crystal; case; functional; remark; result
borophosphosilicate glass (Si28B6P4O75, B:P:Si = 3:2:14); reaction B-O + CH3OH → B-OCH3 + H-O of one molecule with one B-O bond, single representative site, bond length 1.35 Å, bond angle 149° at the leaving O, nearest neighbors 3 O for the attacked B and 1 B and 1 Si for the leaving O; transition-state theory on r2SCAN+rVV10; "not checked against measurements; the glass is a bond-switching model; may be several orders of magnitude too high; the attacked bond doesn't fully break; the energy may include a settling of the glass; no tunnelling or back reaction"; log10 of the number of reactions per bond per second at 25 °C when equilibrated with the gas at 1 bar -16.6
fragmentation of adsorbed Al(C2H5)F into AlF and C2H5 adspecies on Al-terminated NiAl(100); -; RPBE//rev-vdW-DF2; -; intrinsic activation energy of the surface step, from the adsorbed reactant 0.61 eV